DFT results

With r2SCAN, we obtain for trigonal InS2Zr [P-3m1] an optical transmission window width above the lowest-energy plasmon of 0.00 eV, a spectral width of the hyperbolic region of 0.00 eV, a chroma in the L*a*b* color space of 22, a lightness L* of 57, an a* of -4 and a b* component in CIE L*a*b* color space of -21. Calculations on tetragonal Cl2PbTe2Tl [P4mm] with r2SCAN+rVV10 yield an optical transmission window width above the lowest-energy plasmon of 0.00 eV, a spectral width of the hyperbolic region of 1.98 eV, a chroma in the L*a*b* color space of 26, a lightness L* of 72, an a* of 16 and a b* component in CIE L*a*b* color space of 21. With r2SCAN+rVV10, we obtain for tetragonal ISbSr [P4/nmm] an optical transmission window width above the lowest-energy plasmon of 0.21 eV, a spectral width of the hyperbolic region of 2.03 eV, a chroma in the L*a*b* color space of 51, a lightness L* of 73, an a* of 8 and a b* component in CIE L*a*b* color space of 50. With r2SCAN, we obtain for orthorhombic AuCaO6Pb2 [Cmmm] an optical transmission window width above the lowest-energy plasmon of 0.94 eV, a spectral width of the hyperbolic region of 0.64 eV, a chroma in the L*a*b* color space of 7, a lightness L* of 50, an a* of 1 and a b* component in CIE L*a*b* color space of -7. Calculations on rhombohedral Cu2NaS2 [R-3m] with r2SCAN yield an optical transmission window width above the lowest-energy plasmon of 0.95 eV, a spectral width of the hyperbolic region of 1.59 eV, a chroma in the L*a*b* color space of 44, a lightness L* of 47, an a* of 44 and a b* component in CIE L*a*b* color space of 8. Calculations on hexagonal Br3RbSc [P63/mmc] with r2SCAN+rVV10 yield an optical transmission window width above the lowest-energy plasmon of 3.44 eV, a spectral width of the hyperbolic region of 1.11 eV, a chroma in the L*a*b* color space of 4, a lightness L* of 31, an a* of 1 and a b* component in CIE L*a*b* color space of -4. With r2SCAN, we obtain for tetragonal KNb2O5 [I41/amd] an optical transmission window width above the lowest-energy plasmon of 0.04 eV, a spectral width of the hyperbolic region of 0.40 eV, a chroma in the L*a*b* color space of 32, a lightness L* of 46, an a* of 30 and a b* component in CIE L*a*b* color space of 11. Calculations on tetragonal CaTe3 [P4/mmm] with r2SCAN+rVV10 yield an optical transmission window width above the lowest-energy plasmon of 0.00 eV, a spectral width of the hyperbolic region of 0.00 eV, a chroma in the L*a*b* color space of 20, a lightness L* of 94, an a* of -3 and a b* component in CIE L*a*b* color space of 19. With r2SCAN, we obtain for hexagonal MgN2Ta [P63/mmc] an optical transmission window width above the lowest-energy plasmon of 1.35 eV, a spectral width of the hyperbolic region of 0.12 eV, a chroma in the L*a*b* color space of 5, a lightness L* of 58, an a* of -4 and a b* component in CIE L*a*b* color space of -3. Calculations on tetragonal Li5NaSn2 [I-42d] with r2SCAN yield an optical transmission window width above the lowest-energy plasmon of 0.00 eV, a spectral width of the hyperbolic region of 0.00 eV, a chroma in the L*a*b* color space of 39, a lightness L* of 51, an a* of 7 and a b* component in CIE L*a*b* color space of -39. With r2SCAN, we obtain for WMoO4 [P21] an optical transmission window width above the lowest-energy plasmon of 0.00 eV, a spectral width of the hyperbolic region of 0.00 eV, a chroma in the L*a*b* color space of 30, a lightness L* of 60, an a* of 17 and a b* component in CIE L*a*b* color space of 25. With r2SCAN+rVV10, we obtain for tetragonal Ca3N4Zr [I4/mmm] an optical transmission window width above the lowest-energy plasmon of 0.00 eV, a spectral width of the hyperbolic region of 0.22 eV, a chroma in the L*a*b* color space of 11, a lightness L* of 60, an a* of 3 and a b* component in CIE L*a*b* color space of 11. With r2SCAN, we obtain for cubic Pt2ScZr [Fm-3m] an optical transmission window width above the lowest-energy plasmon of 0.00 eV, a spectral width of the hyperbolic region of 0.00 eV, a chroma in the L*a*b* color space of 46, a lightness L* of 79, an a* of -8 and a b* component in CIE L*a*b* color space of 45. With r2SCAN+rVV10, we obtain for Hg2InNbF6 [P-31m] an optical transmission window width above the lowest-energy plasmon of 1.85 eV, a spectral width of the hyperbolic region of 3.76 eV, a chroma in the L*a*b* color space of 7, a lightness L* of 76, an a* of 4 and a b* component in CIE L*a*b* color space of -6. With r2SCAN+rVV10, we obtain for hexagonal lutetium monotelluride (LuTe) [P-6m2] an optical transmission window width above the lowest-energy plasmon of 0.47 eV, a spectral width of the hyperbolic region of 0.00 eV, a chroma in the L*a*b* color space of 5, a lightness L* of 66, an a* of 1 and a b* component in CIE L*a*b* color space of -4. With r2SCAN, we obtain for cubic Au3Sr4 [I-43d] an optical transmission window width above the lowest-energy plasmon of 0.21 eV, a spectral width of the hyperbolic region of 0.00 eV, a chroma in the L*a*b* color space of 1, a lightness L* of 88, an a* of -1 and a b* component in CIE L*a*b* color space of 0.00. With r2SCAN+rVV10, we obtain for monoclinic C2SeY2 [C2/m] an optical transmission window width above the lowest-energy plasmon of 0.00 eV, a spectral width of the hyperbolic region of 1.59 eV, a chroma in the L*a*b* color space of 12, a lightness L* of 68, an a* of -2 and a b* component in CIE L*a*b* color space of 11. Calculations on CaCu4P2 [R-3m] with r2SCAN+rVV10 yield an optical transmission window width above the lowest-energy plasmon of 0.00 eV, a spectral width of the hyperbolic region of 0.00 eV, a chroma in the L*a*b* color space of 1, a lightness L* of 73, an a* of 0.00 and a b* component in CIE L*a*b* color space of 1. With r2SCAN, we obtain for cubic BaMgO6Ta2 [Fm-3m] an optical transmission window width above the lowest-energy plasmon of 2.66 eV, a spectral width of the hyperbolic region of 0.00 eV, a chroma in the L*a*b* color space of 105.0, a lightness L* of 86, an a* of -2 and a b* component in CIE L*a*b* color space of 105.0. Calculations on tetragonal AgBa2O6Tl2 [I4/mmm] with r2SCAN yield an optical transmission window width above the lowest-energy plasmon of 1.13 eV, a spectral width of the hyperbolic region of 0.96 eV, a chroma in the L*a*b* color space of 7, a lightness L* of 45, an a* of -4 and a b* component in CIE L*a*b* color space of -6. With r2SCAN+rVV10, we obtain for ZnBN [P-6m2] an optical transmission window width above the lowest-energy plasmon of 0.44 eV, a spectral width of the hyperbolic region of 0.27 eV, a chroma in the L*a*b* color space of 28, a lightness L* of 48, an a* of -12 and a b* component in CIE L*a*b* color space of -25. Calculations on cubic MgPPd [F-43m] with r2SCAN yield an optical transmission window width above the lowest-energy plasmon of 0.10 eV, a spectral width of the hyperbolic region of 0.00 eV, a chroma in the L*a*b* color space of 58, a lightness L* of 57, an a* of 54 and a b* component in CIE L*a*b* color space of 19. Calculations on YOTeI [P4/nmm] with r2SCAN+rVV10 yield an optical transmission window width above the lowest-energy plasmon of 0.08 eV, a spectral width of the hyperbolic region of 0.95 eV, a chroma in the L*a*b* color space of 7, a lightness L* of 60, an a* of -5 and a b* component in CIE L*a*b* color space of 6. Calculations on trigonal AlLi8N [P3m1] (wavelength: 800, thickness: 10) with r2SCAN yield an optical transmission window width above the lowest-energy plasmon of 3.52 eV, a 800 nm reflectivity of 91 %, a localised surface plasmon Q factor (−ε_1/ε_2) for 800 nm light of 4.64, a lightness L* of 97, a b* component in CIE L*a*b* color space of 4 and a chroma in the L*a*b* color space of 4. With r2SCAN, we obtain for LuY3Te4 [Pm-3m] an optical transmission window width above the lowest-energy plasmon of 0.00 eV, a spectral width of the hyperbolic region of 0.00 eV, a chroma in the L*a*b* color space of 50, a lightness L* of 65, an a* of 10 and a b* component in CIE L*a*b* color space of 49. Calculations on trigonal Mg3Na4Te [P321] with r2SCAN yield an optical transmission window width above the lowest-energy plasmon of 0.00 eV, a spectral width of the hyperbolic region of 0.35 eV, a chroma in the L*a*b* color space of 15, a lightness L* of 88, an a* of -4 and a b* component in CIE L*a*b* color space of 15. With r2SCAN+rVV10, we obtain for hexagonal AsILi3 [P63/mmc] an optical transmission window width above the lowest-energy plasmon of 0.43 eV, a spectral width of the hyperbolic region of 1.81 eV, a chroma in the L*a*b* color space of 24, a lightness L* of 53, an a* of 22 and a b* component in CIE L*a*b* color space of 8. Calculations on monoclinic CsI3Tl [Cm] with r2SCAN+rVV10 yield an optical transmission window width above the lowest-energy plasmon of 1.50 eV, a spectral width of the hyperbolic region of 2.22 eV, a chroma in the L*a*b* color space of 38, a lightness L* of 65, an a* of -7 and a b* component in CIE L*a*b* color space of 37. With r2SCAN+rVV10, we obtain for monoclinic CuI4K [Cm] an optical transmission window width above the lowest-energy plasmon of 0.80 eV, a spectral width of the hyperbolic region of 3.37 eV, a chroma in the L*a*b* color space of 0.00, a lightness L* of 66, an a* of 0.00 and a b* component in CIE L*a*b* color space of 0.00. With r2SCAN+rVV10, we obtain for tetragonal NaO7Ta3 [I-4m2] an optical transmission window width above the lowest-energy plasmon of 1.59 eV, a spectral width of the hyperbolic region of 1.30 eV, a chroma in the L*a*b* color space of 48, a lightness L* of 64, an a* of 1 and a b* component in CIE L*a*b* color space of 48. Calculations on rhombohedral Ag3H2Li3 [R-3m] with r2SCAN yield an optical transmission window width above the lowest-energy plasmon of 0.14 eV, a spectral width of the hyperbolic region of 0.67 eV, a chroma in the L*a*b* color space of 5, a lightness L* of 90, an a* of -4 and a b* component in CIE L*a*b* color space of 2. Calculations on tetragonal Br4Li2Sb [I4/mmm] with r2SCAN+rVV10 yield an optical transmission window width above the lowest-energy plasmon of 1.13 eV, a spectral width of the hyperbolic region of 2.27 eV, a chroma in the L*a*b* color space of 60, a lightness L* of 83, an a* of -14 and a b* component in CIE L*a*b* color space of 59.